Formula  Symmetry  System  Method  Remark  Result
SiO2  Ima2  neutral vacancy on the Si sublattice (V_Si), supercell size: 36 atoms, chemical potential limit: Si-rich  r2SCAN+D3(BJ)-ATM  doubtful: it includes the strain energy of another functional's geometry  energy of formation 17.1 eV
Si3Ge3N8  Pm  -  DFT (LDA)  -  ΔH_mix relative to Si3N4 (P63/m) and Ge3N4 (P63/m) 13.23 meV atom⁻¹